Computed values

When an O vacancy with added 2 F near the interface of amorphous HfO2 on amorphous InGa3Zn2O8 (0.1 Å into the amorphous HfO2 from interface 2) is calculated with HSE06 (remark: one site in one model; the defect moves or rebonds away from this site; a lower structure may be missing; includes a wider rearrangement of the stack; not checked against measurements), the binding energy (positive if bound) relative to 2 separate atoms of interstitial F 4.0 Å into the amorphous HfO₂, Fermi level at the VBM of amorphous InGa₃Zn₂O₈ is -1.81 eV.
We ran r2SCAN on a Zn atom (bonded to 4 O; to 3 O without the defect; 3.68 Å from the defect) at interstitial H (charge +1; as a hydroxyl; nearest metals Ga at 2.4 Å, Zn at 2.4 Å, Zn at 2.6 Å, Ga at 3.2 Å and Zn at 3.4 Å) in amorphous In-Ga-Zn-O (In:Ga:Zn = 1:3:6) (remark: such values missed their lab check; a learned potential made the glass) and found that its C_Q (e²qQ/h) of ⁶⁷Zn is 36.1 MHz and its asymmetry parameter of the nuclear quadrupole interaction is 0.52.
We ran HSE06+D3(BJ)//r2SCAN+rVV10 on the Ir_4 cluster on α-cristobalite SiO₂(101) (4.9 NH₂/nm²) (adsorption only, no surface reaction) (remark: the same calculation in r2SCAN+rVV10 missed its lab check; may include a change of the surface itself; rests on an intact structure that is metastable against reacting with the surface; the surface is metastable, as it has a lower form) and found that its energy of the heaped or upright form less the flat-lying form is 0.21 eV.
When an O atom (neighbours Ga at 1.80 Å (which has 3 O), Zn at 1.97 Å (4 O), In at 2.05 Å (5 O); 2.92 Å from the defect) at an O vacancy (charge +1; the missing O was bonded to 1 In, 1 Ga and 2 Zn; nearest metals Ga at 1.7 Å, Zn at 2.1 Å, Zn at 2.2 Å, In at 2.4 Å and Zn at 3.5 Å) in amorphous In-Ga-Zn-O (In:Ga:Zn = 4:2:3) is calculated with r2SCAN (remark: a learned potential made the glass; this form is never the stable one in HSE06), the integrated s spin density within the atom's PAW sphere is 0.005 electrons and the p spin population ρp inside the atom's PAW sphere is 0.046 electrons.
When an O atom (bonded to 1 In and 2 Zn; 3.73 Å from the defect) at an O vacancy (charge +2; the missing O was bonded to 1 In and 2 Zn; nearest metals In at 2.4 Å, Zn at 2.4 Å, Zn at 2.7 Å, In at 3.6 Å and In at 3.7 Å) in amorphous InZnO_x (In/Zn = 5/1) is calculated with HSE06 on r2SCAN geometries (remark: such values missed their lab check; a learned potential made the glass), the nuclear quadrupole coupling constant C_Q of ¹⁷O is 5.36 MHz.
When the reaction Si2H6(g) → Si2H5* + H* (dissociative adsorption; Si2H5 goes to the Ge atom and H to the Si atom) at two neighbouring rebonded atoms at a step's foot (bare Si and bare Ge) on stepped Si(001)-(2×1) with rebonded SB steps, H-terminated except at the reaction site (in-plane supercell area 4.73 nm²) is calculated with r2SCAN+rVV10, the d_Si-Ge (new bond, final state) is 2.39 Å and the d_H-Si (new bond, final state) is 1.49 Å.
We ran r2SCAN on GaN, layered hexagonal, buckling suppressed by constraint, Yb dopant on 4.17% of cation sites (stress-free, Ga₄₆Yb₂N₄₈ SQS supercell, one configuration) (remark: not checked against measurements) and found that its total energy difference with respect to the wurtzite phase is 460.5 meV per formula unit.
We ran RPBE on r2SCAN geometries on gold at an interstitial site in titanium nitride [Fm-3m] (remark: not checked against measurements; it pushes an atom of N off its site) and found that its impurity formation energy of Au with μ_Au = E_bulk(Au) is 11.42 eV.
When V_O near the a-Al₂O₃/a-In₃GaZn₂O₈ interface (0.6 Å into the amorphous In3GaZn2O8 from interface 2, total charge 0, reaction: the O vacancy + H2 → 2 H on its cations) is calculated with r2SCAN + transition-state theory with a kT/h prefactor (remark: one path at one site in one model; more than one step, with one saddle converged; the products have a lower arrangement; a lower spin state wasn't relaxed; not checked against measurements), the common logarithm of the zero-point-corrected back-reaction rate in s⁻¹ at 125 °C is 2.2 and the common logarithm of the zero-point-corrected back-reaction rate in s⁻¹ at 400 °C is 6.8.
We ran r2SCAN+rVV10 on a gain peak (mostly the antisymmetric As-H stretch of AsH2 bonded to Ge) in the infrared difference spectrum (after less before, reacting groups only, field normal to the surface, 20 cm-1 line width) of the step AsH3(g) → AsH2* + H* (at the two atoms of one dimer (bare Ge and bare Ge)) on otherwise H-covered Si(001)-2×1 (2.4 nm² cell) (remark: not checked against measurements; this method's intensities are noisy on Si and Ge, and weak ones by twofold or more; the product may have lower forms) and found that its IR intensity gained per cell (single-line equivalent at equal height) is 4.5 km/mol.
We ran ωB97M-V//ωB97X-D3(BJ) on gas-phase OH⁺ formation via e⁻ + SO(OH) → SO + OH⁺ + 2e⁻ (remark: not checked against measurements) and found that its thermochemical onset at 0 K is 15.90 eV.
When the gas-phase reaction GeH3(iPr) → GeH2 + C3H8 is calculated with transition-state theory on r2SCAN-D4//PBE0-D3(BJ) (remark: not checked against measurements), the log10 of the HPL rate constant k∞ in s⁻¹ at 200 °C is -11.5, the log10 of the HPL rate constant k∞ in s⁻¹ at 300 °C is -7.1 and the log10 of the HPL rate constant k∞ in s⁻¹ at 400 °C is -4.0.
When gaseous MoCl4(NCMe)⁺ (doublet, cation of: (acetonitrile)tetrachloromolybdenum) is calculated with ωB97X-D3(BJ), the widest Cl–Mo–N angle is 180 degrees.
When CH₂CH* dissociation into CH₂* + CH* on the silicon-terminated (210) surface of TiSi (b < c < a setting) is calculated with harmonic transition-state theory on rev-vdW-DF2 (remark: this method missed its lab check on barriers), the log₁₀ of the forward rate constant kf (s⁻¹) at 200 °C is -2.0, the log₁₀ of the forward rate constant kf (s⁻¹) at 300 °C is 0.7, the log₁₀ of the forward rate constant kf (s⁻¹) at 400 °C is 2.5 and the log10 kb (s⁻¹ per site, unit coverages) at 300 °C is 1.0.
When an ordered monolayer of the carboxylic acid C12H25NO2 (R-COOH → RCOO* + ½ H2, R = 11-aminoundecyl) on bare Cu(111) (4.55 molecules per nm², 1 per cell) is calculated with rev-vdW-DF2 (remark: this kind of calculation missed its lab check; such changes were mostly too negative), the work function change upon coating is -1.96 eV.
We ran ωB97M-V//PBE0-D3(BJ) on the gas-phase reaction AsF2 → AsF + F and found that its bond-breaking enthalpy at 298 K is 445.9 kJ/mol, its reaction Gibbs energy, ΔrG, at T = 298 K and p = 1 bar is 411 kJ/mol, its reaction Gibbs energy, ΔrG, at T = 500 K and p = 1 bar is 386 kJ/mol and its reaction Gibbs energy, ΔrG, at T = 700 K and p = 1 bar is 362 kJ/mol.